Relaxed structures from a DFT study of interstitial H near the interface of amorphous Al2O3 on amorphous Si3N4

They can include metastable forms and reference structures, such as a clean host or a free molecule. Learned potentials proposed many of the starting structures, and made any amorphous part.

A periodic cell (Al52HN72O78Si54, net moment 1 μB), relaxed in r2SCAN:
257
Lattice="11 0 0 0 11 0 0 0 22.616" pbc="T T T"
O 3.903 7.639 0.111
Si 5.798 1.132 0.173
N 6.572 2.663 0.23
O 0.105 4.738 0.229
Si 0.872 6.195 0.154
N 10.737 1.934 0.393
N 0.099 10.245 0.442
N 4.499 4.833 0.501
O 0.014 7.534 0.515
Si 10.117 8.888 0.695
N 2.257 3.226 0.844
Si 5.982 4.169 0.821
Al 1.982 9.887 0.775
Al 8.827 2.4 0.932
O 8.589 0.605 1.084
Si 3.159 1.753 1.077
N 2.155 6.038 1.251
N 6.773 9.256 1.344
N 1.973 0.609 1.367
Si 3.089 4.614 1.401
Si 0.303 0.669 1.504
Si 3.218 7.34 1.554
N 8.776 6.032 1.657
N 6.011 0.473 1.772
Si 7.544 10.737 1.99
N 2.366 8.699 2.128
N 9.418 9.026 2.231
N 6.441 4.641 2.398
N 4.07 1.887 2.547
N 4.641 6.996 2.506
Si 8.705 7.465 2.627
Si 5.806 8.333 2.568
N 8.852 3.16 2.675
Si 8.158 4.736 2.668
N 10.927 0.323 3.142
Si 4.811 0.37 3.092
N 3.629 4.494 3.087
Si 5.08 5.426 3.21
N 4.786 9.568 3.153
N 7.114 7.504 3.301
Si 3.139 9.289 3.515
Si 9.701 10.144 3.587
N 8.098 10.818 3.63
Si 3.38 2.928 3.755
N 2.892 10.98 3.923
N 1.696 2.505 3.978
N 9.556 7.233 4.029
Si 1.341 0.845 4.053
N 0.391 4.934 4.127
Si 8.877 3.108 4.433
N 8.45 4.996 4.439
N 5.616 0.725 4.542
Si 10.179 5.829 4.691
Si 7.231 6.437 4.692
N 5.713 5.642 4.807
Si 7.22 0.458 4.974
Si 0.726 3.575 4.982
N 10.052 9.517 5.149
N 2.718 8.82 5.153
N 7.684 2.211 5.28
N 4.039 2.781 5.369
N 10.248 2.799 5.489
Si 9.356 7.985 5.583
Si 2.732 10.517 5.63
N 1.177 0.257 5.681
Si 4.915 1.392 5.915
N 7.647 7.492 5.953
N 10.263 6.686 6.213
N 7.216 10.314 6.323
Si 5.208 5.539 6.433
Si 10.891 10.429 6.354
N 1.508 3.725 6.521
Si 2.946 7.835 6.498
N 3.844 0.281 6.64
Si 3.18 3.445 6.708
N 4.635 7.255 6.706
Si 7.194 2.921 6.806
N 9.744 0.513 7.033
N 3.792 4.964 7.056
Si 7.19 8.669 7.066
N 6.075 1.647 7.186
Si 10.049 2.173 7.17
N 1.847 6.728 7.242
N 6.287 4.386 7.26
Si 8.371 10.695 7.531
Si 0.169 6.497 7.578
N 8.802 8.995 7.643
N 0.459 9.434 7.617
N 8.638 2.892 7.813
N 3.196 8.984 7.845
N 3.512 2.529 8.134
Si 0.882 3.922 8.147
Si 3.546 0.838 8.237
Si 4.567 8.003 8.239
Si 2.937 5.835 8.257
N 0.264 2.373 8.471
N 10.694 5.066 8.475
N 6.2 8.421 8.543
Si 10.169 8.86 8.61
Si 1.835 9.653 8.636
N 2.06 0.321 8.817
Si 6.283 1.122 8.832
N 7.624 0.042 9.034
Si 6.054 4.071 9.042
N 10.683 7.368 8.964
N 2.155 4.592 9.08
N 4.79 0.487 9.381
N 3.83 6.882 9.385
Si 8.314 3.26 9.476
N 6.725 2.559 9.579
Si 3.274 3.426 9.608
N 7.528 4.829 9.555
Si 1.194 1.531 9.683
N 4.68 4.31 10.006
Si 10.588 6.042 9.956
N 9.924 9.789 9.963
Si 6.207 8.44 10.285
N 1.611 9.143 10.262
Si 8.395 10.332 10.426
N 2.342 2.446 10.633
Al 3.076 8.122 10.703
N 9.376 3.086 10.81
O 6.305 6.751 10.831
N 4.712 9.101 10.821
Si 7.68 5.751 10.881
O 9.22 6.225 10.917
Si 4.596 10.844 10.949
N 0.28 0.827 10.965
Al 4.572 5.811 11.044
Si 0.308 10.041 10.952
O 0.734 5.929 11.056
N 7.49 9.049 11.189
N 8.651 0.454 11.642
Si 9.854 1.603 11.551
O 3.256 0.098 11.906
O 3.437 6.911 11.948
N 5.69 0.426 12.124
Al 2.671 1.749 12.312
Al 9.232 3.993 12.431
O 7.663 4.951 12.389
O 10.997 9.585 12.422
O 4.961 5.178 12.776
Al 0.957 5.798 12.756
Al 7.372 0.297 12.878
O 4.013 2.765 13.046
Al 7.316 8.445 12.964
O 9.843 2.314 13.168
O 10.578 4.709 13.241
O 2.005 4.436 13.322
Al 5.37 1.763 13.432
Al 4.771 10.236 13.411
Al 4.298 7.249 13.491
O 6.166 7.233 13.467
O 1.449 1.688 13.7
O 1.151 7.196 13.689
Al 9.955 9.69 13.724
Al 6.506 5.47 13.765
O 8.896 8.24 13.772
O 7.111 1.764 13.913
Al 0.645 3.355 13.893
Al 3.698 4.392 13.923
O 3.938 8.864 13.919
O 6.632 9.833 13.877
O 8.762 10.884 14.227
O 4.481 0.597 14.473
Al 8.835 1.679 14.828
O 3.816 6.153 14.789
O 7.935 5.895 14.938
O 0.288 9.836 14.897
Al 1.018 0.513 15.045
O 5.98 4.211 15.043
Al 0.9 8.173 15.023
Al 8.834 7.356 15.352
O 8.81 3.381 15.458
Al 7.48 10.234 15.541
O 3.409 3.643 15.609
O 10.521 1.228 15.707
O 0.579 3.559 15.655
O 10.536 7.356 15.935
O 2.35 0.098 16.105
Al 7.506 4.508 16.08
Al 4.264 0.241 16.197
O 2.202 8.257 16.199
Al 3.112 6.736 16.279
O 8.117 8.717 16.286
O 8.181 0.828 16.415
Al 4.995 3.429 16.443
O 6.036 10.68 16.397
O 1.761 5.656 16.622
Al 10.113 3.537 16.652
Al 2.01 3.902 16.665
O 4.884 1.739 16.881
Al 0.174 6.263 17.175
Al 9.899 0.776 17.348
Al 6.624 1.303 17.271
O 6.837 3.184 17.294
O 9.803 5.152 17.337
O 6.874 5.682 17.293
Al 2.342 9.687 17.273
O 4.158 6.885 17.646
O 3.986 10.114 17.615
Al 5.903 6.981 17.947
O 9.581 2.453 17.957
O 4.574 4.134 17.983
O 9.507 10.165 18.083
O 1.448 3.323 18.228
O 6.379 8.631 18.233
Al 8.186 8.918 18.178
O 0.456 0.75 18.353
O 1.309 9.243 18.587
Al 6.3 4.482 18.692
Al 5.41 10.08 18.662
O 6.704 0.377 18.828
O 0.673 6.446 18.836
O 8.941 7.445 18.831
Al 9.233 5.753 19.344
Al 10.948 10.248 19.276
Al 1.469 1.89 19.369
O 5.698 6.082 19.437
Al 9.175 3.151 19.494
Al 4.013 3.365 19.515
O 7.927 4.476 19.542
Al 3.908 6.258 19.488
O 3.261 1.772 19.649
O 2.919 4.79 19.735
O 10.357 4.421 19.782
Al 1.28 7.807 19.843
Al 1.115 4.825 19.905
O 3.092 7.776 19.977
O 5.672 3.459 20.143
O 7.915 9.425 20.179
O 4.532 10.161 20.207
Al 7.88 0.305 20.278
O 8.094 2.095 20.377
O 10.843 8.765 20.422
O 9.756 0.233 20.455
Al 9.187 8.151 20.598
O 1.383 0.543 20.693
Al 3.302 0.352 20.937
O 1.109 3.163 20.923
H 4.105 5.996 21.085
O 9.1 6.425 21.079
Al 7.152 3.421 21.19
O 1.19 6.307 21.174
Al 4.055 8.694 21.222
O 5.845 8.037 21.495
Al 10.918 0.519 21.681
O 6.717 0.085 21.772
O 2.82 9.792 21.891
Al 7.03 9.245 22.026
Al 5.188 6.361 22.11
O 8.739 3.752 22.282
O 6.766 5.272 22.272
O 8.818 8.719 22.314
N 4.152 1.211 22.394
Al 8.648 5.5 22.507
Si 0.803 3.268 22.557

A periodic cell (Al52HN72O78Si54, charge -1), relaxed in r2SCAN:
257
Lattice="11 0 0 0 11 0 0 0 22.616" pbc="T T T"
Si 0.722 3.204 0.021
Si 5.802 1.151 0.221
N 6.536 2.685 0.2
Si 0.801 6.068 0.343
N 10.684 1.86 0.404
O 0.002 4.654 0.362
N 4.241 4.66 0.423
O 10.992 7.466 0.418
N 0.103 10.186 0.433
Si 5.872 4.26 0.662
Si 10.11 8.843 0.694
Al 1.975 9.844 0.782
Al 8.724 2.354 0.905
N 2.127 3.149 0.978
O 8.581 0.536 1.109
Si 3.119 1.707 1.121
N 1.937 0.557 1.377
N 6.922 9.087 1.444
Si 0.265 0.607 1.517
N 2.061 5.95 1.465
Si 2.976 4.501 1.569
N 8.671 6.033 1.616
Si 3.131 7.298 1.595
N 6.052 0.551 1.8
Si 7.48 10.684 1.994
N 2.316 8.674 2.155
N 6.32 4.669 2.288
N 9.508 8.943 2.255
N 4.579 6.98 2.471
Si 5.781 8.313 2.529
N 4.014 1.847 2.588
N 8.751 3.144 2.64
Si 8.042 4.722 2.609
Si 8.544 7.49 2.575
Si 4.885 0.382 3.041
N 4.751 9.577 3.086
N 10.886 0.291 3.159
N 3.609 4.446 3.175
Si 5.043 5.427 3.206
N 7.011 7.458 3.367
Si 3.119 9.306 3.509
Si 9.683 10.085 3.58
N 8.078 10.743 3.64
Si 3.353 2.86 3.804
N 1.659 2.474 4.013
N 9.4 7.171 4.007
N 2.805 10.955 3.95
Si 1.286 0.817 4.078
N 0.328 4.898 4.091
Si 8.811 3.09 4.399
N 8.374 4.937 4.411
N 5.59 0.662 4.563
Si 10.102 5.786 4.637
Si 7.209 6.404 4.711
N 5.681 5.598 4.809
Si 7.204 0.401 4.97
Si 0.676 3.556 4.972
N 2.716 8.802 5.157
N 10.026 9.46 5.159
N 7.648 2.168 5.277
N 4.016 2.725 5.404
N 10.195 2.784 5.475
Si 9.312 7.929 5.547
Si 2.68 10.498 5.634
N 1.124 0.245 5.72
Si 4.891 1.331 5.929
N 7.624 7.437 6.006
N 10.244 6.645 6.168
N 7.186 10.277 6.342
Si 5.175 5.501 6.426
Si 10.845 10.391 6.362
N 1.472 3.714 6.511
Si 2.927 7.817 6.496
N 3.803 0.242 6.659
Si 3.144 3.413 6.712
N 4.606 7.219 6.718
Si 7.161 2.883 6.797
N 9.701 0.484 7.034
Si 10.013 2.147 7.149
N 3.76 4.932 7.059
Si 7.176 8.637 7.087
N 6.046 1.613 7.204
N 1.819 6.71 7.232
N 6.254 4.35 7.26
Si 0.136 6.473 7.546
Si 8.333 10.672 7.549
N 0.429 9.416 7.634
N 8.757 8.985 7.706
N 8.606 2.864 7.809
N 3.169 8.952 7.861
N 3.47 2.507 8.145
Si 0.85 3.901 8.134
Si 3.518 0.816 8.248
Si 2.906 5.818 8.246
Si 4.543 7.976 8.242
N 0.235 2.351 8.46
N 10.662 5.045 8.46
N 6.167 8.405 8.557
Si 10.145 8.841 8.626
Si 1.81 9.633 8.641
N 2.037 0.301 8.838
Si 6.259 1.108 8.848
N 10.661 7.341 8.944
Si 6.03 4.051 9.037
N 7.602 0.036 9.058
N 2.12 4.58 9.074
N 4.765 0.476 9.395
N 3.803 6.859 9.393
Si 8.293 3.242 9.469
N 7.507 4.814 9.543
N 6.703 2.546 9.595
Si 3.242 3.42 9.604
Si 1.168 1.523 9.68
Si 10.573 6.019 9.938
N 4.655 4.294 10.005
N 9.916 9.758 9.993
Si 6.188 8.428 10.291
N 1.593 9.126 10.271
Si 8.383 10.312 10.432
N 2.307 2.451 10.636
Al 3.061 8.116 10.701
N 9.362 3.076 10.803
O 6.289 6.734 10.825
N 4.698 9.092 10.843
Si 7.667 5.736 10.866
O 9.209 6.205 10.908
N 0.26 0.824 10.966
Al 4.548 5.81 11.022
Si 0.303 10.04 10.961
Si 4.579 10.837 10.961
O 0.712 5.914 11.053
N 7.482 9.025 11.186
Si 9.834 1.596 11.553
N 8.648 0.43 11.652
O 3.241 0.118 11.906
O 3.413 6.908 11.952
N 5.691 0.424 12.123
Al 2.67 1.77 12.305
Al 9.254 3.988 12.426
O 7.668 4.936 12.376
O 0.03 9.613 12.448
Al 0.966 5.814 12.75
O 4.966 5.21 12.764
Al 7.374 0.316 12.887
O 4.017 2.792 13.038
Al 7.352 8.454 12.964
O 9.794 2.309 13.163
O 10.608 4.689 13.258
Al 5.374 1.782 13.41
O 2.039 4.489 13.353
Al 4.818 10.238 13.431
O 6.19 7.25 13.454
Al 4.322 7.256 13.467
O 1.457 1.741 13.706
Al 6.528 5.492 13.729
O 1.127 7.213 13.69
Al 9.977 9.724 13.738
O 8.934 8.264 13.777
O 7.111 1.788 13.909
Al 3.735 4.42 13.935
O 3.971 8.868 13.922
O 6.668 9.844 13.873
Al 0.718 3.413 13.968
O 8.784 10.917 14.246
O 4.48 0.625 14.45
Al 8.863 1.718 14.823
O 3.844 6.182 14.788
O 7.982 5.916 14.885
O 0.317 9.87 14.908
Al 1.037 0.552 15.036
O 5.977 4.24 15.002
Al 0.912 8.197 15.025
Al 8.878 7.373 15.362
O 8.847 3.431 15.457
Al 7.543 10.274 15.546
O 3.421 3.683 15.625
O 10.555 1.287 15.685
O 0.645 3.605 15.748
Al 7.508 4.526 16.013
O 10.582 7.386 15.976
O 2.387 0.169 16.082
Al 4.318 0.296 16.175
O 2.238 8.299 16.173
Al 3.168 6.797 16.27
O 8.174 8.754 16.276
O 6.091 10.795 16.309
O 8.23 0.898 16.436
Al 5.008 3.469 16.458
Al 10.126 3.624 16.669
O 1.823 5.736 16.698
Al 2.082 3.985 16.754
O 4.871 1.784 16.919
O 6.813 3.233 17.245
O 6.931 5.716 17.195
Al 2.415 9.754 17.193
Al 9.948 0.863 17.339
Al 6.639 1.331 17.273
Al 0.233 6.344 17.271
O 9.895 5.216 17.384
O 4.072 10.099 17.515
O 4.243 6.967 17.615
Al 6.021 7.048 17.854
O 9.631 2.535 17.966
O 4.522 4.22 17.978
O 9.635 10.222 18
O 6.441 8.698 18.166
Al 8.279 8.986 18.193
O 0.514 0.888 18.353
O 1.597 3.503 18.405
O 1.363 9.369 18.503
Al 6.378 4.527 18.659
Al 5.415 10.083 18.697
O 6.683 0.399 18.819
O 9.051 7.461 18.779
O 0.795 6.476 18.96
O 5.848 6.135 19.323
Al 10.992 10.368 19.265
Al 9.276 5.775 19.358
Al 4.099 6.335 19.418
Al 1.501 1.937 19.46
Al 4.089 3.363 19.514
O 8.004 4.498 19.464
Al 9.23 3.174 19.551
O 3.279 1.818 19.701
Al 1.362 8.007 19.669
O 10.426 4.459 19.824
Al 1.203 4.763 19.95
O 5.747 3.461 20.047
O 3.132 4.854 20.023
O 3.089 7.74 19.974
O 8.07 9.479 19.997
O 4.391 10.204 20.109
Al 7.876 0.31 20.284
O 8.089 2.104 20.333
O 9.791 0.291 20.425
O 10.92 8.805 20.364
Al 9.226 8.193 20.571
O 1.382 0.513 20.684
Al 3.309 0.358 20.974
O 1.119 3.132 20.998
H 4.68 6.333 21.01
O 9.112 6.451 21.069
Al 7.158 3.435 21.205
Al 4.078 8.695 21.259
O 1.546 5.933 21.474
O 5.761 8.4 21.469
Al 10.917 0.478 21.701
O 6.747 0.098 21.793
Al 3.45 5.812 21.818
O 2.853 9.805 21.922
O 6.775 5.107 22.148
O 8.794 3.704 22.215
Al 6.99 9.262 22.228
O 8.843 8.784 22.253
N 4.137 1.218 22.436
Al 8.536 5.474 22.457
O 3.476 7.475 22.613

A periodic cell (Al52HN72O78Si54, charge -1), relaxed in r2SCAN:
257
Lattice="11 0 0 0 11 0 0 0 22.616" pbc="T T T"
Si 0.961 6.234 0.144
Si 5.864 1.058 0.182
N 6.658 2.597 0.212
O 0.054 4.806 0.186
N 4.611 4.915 0.231
N 10.711 1.936 0.409
O 0.007 7.497 0.511
N 0.16 10.246 0.459
Si 10.164 8.902 0.72
N 2.248 3.261 0.764
Al 2.064 9.953 0.75
Al 8.689 2.331 0.93
O 8.589 0.512 1.082
Si 3.349 1.887 1.078
Si 5.443 3.598 1.063
Si 3.227 4.565 1.246
N 2.236 6.012 1.192
N 2.045 0.698 1.251
N 6.878 9.088 1.387
Si 0.387 0.698 1.512
Si 3.284 7.323 1.471
N 8.714 5.995 1.642
N 6.072 0.546 1.804
N 2.446 8.69 2.038
Si 7.501 10.662 1.983
N 9.487 8.976 2.252
N 6.308 4.519 2.358
N 4.67 6.969 2.442
Si 8.009 4.683 2.596
Si 8.639 7.453 2.596
Si 5.834 8.315 2.556
N 3.962 1.726 2.72
N 8.77 3.127 2.658
N 3.612 4.463 3.029
N 10.916 0.323 3.132
Si 4.927 0.362 3.063
Si 5.054 5.399 3.201
N 4.797 9.559 3.152
N 7.085 7.436 3.351
Si 3.137 9.277 3.489
Si 9.701 10.123 3.572
N 8.085 10.756 3.639
Si 3.344 2.892 3.766
N 2.718 10.874 3.942
N 1.655 2.482 4.015
N 9.528 7.19 3.994
Si 1.285 0.822 4.101
N 0.344 4.891 4.107
Si 8.819 3.1 4.414
N 8.382 4.955 4.413
N 5.609 0.665 4.583
Si 10.123 5.779 4.653
Si 7.2 6.389 4.717
N 5.663 5.619 4.817
Si 7.217 0.409 4.985
Si 0.68 3.549 4.987
N 2.709 8.756 5.147
N 10.028 9.488 5.16
N 7.656 2.177 5.293
N 4.01 2.766 5.391
N 10.196 2.786 5.497
Si 9.349 7.935 5.524
Si 2.655 10.464 5.622
N 1.118 0.262 5.752
Si 4.873 1.352 5.915
N 7.646 7.453 5.979
N 10.24 6.643 6.191
Si 5.167 5.502 6.438
N 7.193 10.283 6.356
Si 10.84 10.403 6.38
N 1.467 3.714 6.532
Si 2.923 7.798 6.501
N 3.783 0.248 6.634
Si 3.14 3.418 6.715
N 4.607 7.215 6.728
Si 7.156 2.886 6.807
N 9.696 0.488 7.065
N 3.756 4.933 7.084
Si 7.187 8.637 7.08
N 6.029 1.622 7.206
Si 10.008 2.15 7.169
N 6.256 4.361 7.272
N 1.813 6.707 7.264
Si 0.127 6.472 7.57
N 0.419 9.409 7.645
Si 8.327 10.675 7.574
N 8.746 8.99 7.732
N 8.598 2.867 7.828
N 3.165 8.951 7.862
N 3.46 2.502 8.148
Si 3.504 0.808 8.23
Si 0.848 3.898 8.154
Si 4.542 7.975 8.245
Si 2.901 5.812 8.272
N 0.227 2.351 8.486
N 10.661 5.042 8.485
N 6.168 8.403 8.56
Si 10.135 8.841 8.64
Si 1.803 9.626 8.645
N 2.03 0.292 8.844
Si 6.244 1.112 8.848
Si 6.022 4.055 9.046
N 10.64 7.34 8.968
N 7.593 0.048 9.082
N 2.117 4.572 9.1
N 4.749 0.471 9.391
N 3.805 6.86 9.404
Si 8.279 3.237 9.485
N 6.687 2.547 9.602
Si 3.24 3.406 9.613
N 7.496 4.811 9.577
Si 1.165 1.512 9.691
N 4.647 4.289 10.015
Si 10.569 6.016 9.959
N 9.909 9.769 10.003
Si 6.184 8.431 10.294
N 1.59 9.122 10.282
Si 8.377 10.32 10.452
N 2.315 2.427 10.649
Al 3.059 8.108 10.702
N 9.341 3.065 10.828
O 6.283 6.74 10.846
Si 7.654 5.737 10.898
O 9.209 6.172 10.944
N 4.695 9.095 10.858
N 0.263 0.817 10.994
Al 4.551 5.798 11.04
Si 0.295 10.027 10.975
Si 4.578 10.84 10.959
O 0.714 5.926 11.069
N 7.467 9.036 11.204
Si 9.836 1.595 11.578
N 8.656 0.419 11.695
O 3.253 0.091 11.957
O 3.418 6.901 11.956
N 5.677 0.443 12.13
Al 2.646 1.75 12.324
Al 9.228 4.012 12.425
O 7.651 4.959 12.425
O 0.004 9.568 12.453
O 4.964 5.169 12.778
Al 0.947 5.811 12.768
Al 7.35 0.322 12.908
Al 7.297 8.473 12.982
O 3.984 2.776 13.062
O 9.822 2.334 13.193
O 1.99 4.452 13.348
O 10.565 4.724 13.264
Al 5.353 1.785 13.43
Al 4.734 10.262 13.412
O 6.154 7.25 13.473
Al 4.297 7.276 13.468
O 1.432 1.714 13.721
O 1.155 7.203 13.712
Al 9.925 9.75 13.721
Al 6.491 5.492 13.786
O 8.879 8.286 13.794
O 7.088 1.803 13.925
Al 0.632 3.377 13.925
Al 3.689 4.409 13.926
O 3.93 8.876 13.942
O 6.617 9.861 13.901
O 8.74 10.931 14.271
O 4.478 0.623 14.487
O 3.809 6.17 14.749
Al 8.816 1.728 14.859
O 0.264 9.889 14.9
O 7.903 5.957 15
Al 0.874 8.228 15.005
Al 1 0.552 15.067
O 5.959 4.271 15.093
Al 8.823 7.417 15.383
O 8.78 3.437 15.499
O 3.404 3.681 15.638
Al 7.483 10.281 15.574
O 10.509 1.282 15.719
O 0.574 3.589 15.699
O 10.534 7.404 15.939
O 2.348 0.143 16.11
Al 7.471 4.569 16.127
Al 4.267 0.291 16.209
Al 3.096 6.798 16.195
O 2.179 8.307 16.183
O 8.128 8.778 16.319
O 6.041 10.743 16.421
O 8.179 0.891 16.452
Al 4.972 3.483 16.503
O 1.778 5.704 16.601
Al 10.092 3.59 16.678
Al 2.009 3.949 16.692
O 4.865 1.786 16.923
Al 0.202 6.329 17.177
Al 6.622 1.352 17.309
O 6.791 3.241 17.328
Al 2.355 9.73 17.265
Al 9.927 0.826 17.375
O 9.838 5.213 17.358
O 6.834 5.723 17.381
O 4.173 6.905 17.551
O 4.008 10.121 17.581
O 9.596 2.504 17.988
Al 5.896 7.035 18.026
O 4.512 4.213 18.054
O 9.614 10.195 18.055
O 6.404 8.661 18.249
Al 8.249 8.977 18.23
O 0.512 0.825 18.336
O 1.509 3.445 18.312
O 1.402 9.283 18.627
Al 5.436 10.116 18.639
Al 6.301 4.503 18.747
O 6.716 0.409 18.845
O 0.778 6.466 18.821
O 9.004 7.457 18.811
Al 3.8 6.192 19.215
Al 9.303 5.775 19.305
Al 0.036 10.318 19.307
Al 1.48 1.931 19.418
Al 9.169 3.18 19.546
O 7.964 4.548 19.489
O 5.541 6.13 19.537
Al 4.042 3.377 19.632
O 3.267 1.798 19.691
O 10.386 4.442 19.784
Al 1.148 4.809 19.9
O 2.988 4.82 19.947
Al 1.342 7.828 19.871
O 3.172 7.661 19.973
O 8.046 9.451 20.066
O 5.717 3.478 20.151
O 4.529 10.149 20.155
Al 7.909 0.322 20.308
O 9.793 0.293 20.448
O 8.07 2.137 20.397
O 10.915 8.798 20.414
Al 9.268 8.184 20.591
O 1.376 0.514 20.665
O 1.071 3.153 20.92
Al 3.313 0.323 20.95
H 7.396 5.978 21.133
O 9.224 6.433 21.073
O 1.209 6.331 21.158
Al 4.117 8.684 21.167
Al 7.152 3.524 21.305
O 5.93 8.063 21.45
Al 10.931 0.521 21.718
O 6.91 5.472 21.8
O 2.817 9.72 21.822
O 6.775 10.993 21.774
Al 5.38 6.408 22.143
Al 7.087 9.201 22.176
O 8.771 3.752 22.281
O 8.899 8.772 22.275
N 4.223 1.115 22.37
Si 0.773 3.246 22.565
Al 9.202 5.414 22.584
O 3.957 7.551 22.591
